DFT results

the product complex of the gas-phase silylation ZrF4 + Si2Cl6 → Zr(SiCl3)F3 + SiCl3F, singlet
functional: ωB97X-D3(BJ)
Zr-F distance (bond that the reaction breaks): 2.44 Å
Zr-F Mayer bond order (bond that the reaction breaks): 0.13
Si-Si distance (bond that the reaction breaks): 4.20 Å
Si-Si Mayer bond order (bond that the reaction breaks): 0.00
Zr-Si distance (bond that the reaction forms): 2.71 Å
Zr-Si Mayer bond order (bond that the reaction forms): 0.67